DFT results

Cd3 Hg1 O4 in No. 31 | DFT (r2SCAN) | mean atomic volume: 16.6 Å³ per atom